r²SCAN run on monoclinic SnPbGe4 (Cm) finished: density of states within about 0.4 eV of the Fermi level = 0.141 states/eV per atom, highest zone-centre vibration of the computed cell = 271.8 cm⁻¹, energy of mixing from SnGe2 and PbGe2 in the Imma structure = 11.50 meV/atom
GGA-PBEsol run on tetragonal Ca3AuIn2 (P4/mmm) finished: density of states within about 0.4 eV of the Fermi level = 0.512 states/eV per atom, highest zone-centre vibration of the computed cell = 197.9 cm⁻¹
HSE06 run on orthorhombic BaTaO3 (Cmmm), constrained to the SrTaO3 lattice finished: density of states within about 0.4 eV of the Fermi level = 0.189 states/eV per atom
GGA-PBEsol run on Ba3Fe2PbSe9 (P-3m1) finished: density of states within about 0.4 eV of the Fermi level = 0.782 states/eV per atom, spin polarisation near the Fermi level = -40.32 %, shear modulus (Hill average) = 5.46 GPa, Young's modulus (Hill average) = 15.67 GPa, elastic constant C11 = 56.51 GPa, elastic constant C12 = 48.59 GPa